DFT results

1. trigonal B₆Ta (space group #164): DFT-r2SCAN cell volume per atom 8.0 Å^3/atom
2. orthorhombic BiLi₅O (space group #67): DFT-r2SCAN formation energy from the elements -1.17 eV atom⁻¹
3. monoclinic AsNiSb (space group #9): DFT-r2SCAN shear elastic modulus 43 GPa, Young's modulus E 107 GPa
4. Ni2CoS6 (space group Pnnm): DFT-r2SCAN shear elastic modulus 63 GPa, Young's modulus E 155 GPa
5. MnAl3Ge (space group Pmm2): DFT-r2SCAN total magnetic moment per atom 0.00 μB per atom
6. hexagonal MnN₃Nb₂ (space group #194): DFT-r2SCAN cell volume per atom 10.4 Å^3/atom
7. monoclinic I₂O₅ (space group #14): r2SCANh formation energy from the elements -0.17 eV atom⁻¹ [measured: formation enthalpy = -158.1 kJ/mol (298 K)]
8. rhombohedral TaZn (space group #166): DFT-r2SCAN D_calc 13.21 g/cm^3, decomposition energy (negative if stable) 0 meV per atom, E_coh per atom 4.86 eV atom⁻¹, DOS at E_F 0.37 per eV per atom
9. orthorhombic Si₅Sn (space group #64): DFT-r2SCAN D_calc 3.34 g/cm^3, decomposition energy (negative if stable) 61 meV per atom, E_coh per atom 4.37 eV atom⁻¹, DOS at E_F 0.10 per eV per atom
10. rhombohedral Al₃Nb₁₅Sn₂ (space group #155), (10-14) slab: DFT-r2SCAN work function φ 3.90 eV
11. La2Y2Te7 (space group P-4m2), no spin: r2SCAN+rVV10 D_calc 6.39 g/cm^3, E_coh per atom 4.76 eV atom⁻¹, DOS at E_F 0.12 per eV per atom
12. rhombohedral CrMn₃Se₆ (space group #148): DFT-r2SCAN total magnetic moment per atom 1.50 μB per atom
13. Tl3FeI5 (space group Pma2): r2SCAN+U+rVV10 incompressibility 19 GPa
14. tetragonal Al₄Fe₂Te₁₂Zn₃ (space group #121): HSE06+D3 formation energy from the elements -0.41 eV atom⁻¹
15. monoclinic CuInMg₂Se₄ (space group #8): r2SCAN+rVV10 incompressibility 55 GPa
16. orthorhombic CaF₇NiY (space group #31): r2SCAN+U D_calc 4.08 g/cm^3, decomposition energy (negative if stable) 57 meV per atom